Calculated properties

With r²SCAN+U+rVV10, we obtain for a (100)-oriented surface of Na2Ni3O5 in P-1 (remark: may be polar) a surface energy γ of 1.46 J/m². With r²SCAN, we obtain for the (210) surface of Pr2ScSi2 in P4/mbm a surface energy γ of 1.28 J/m².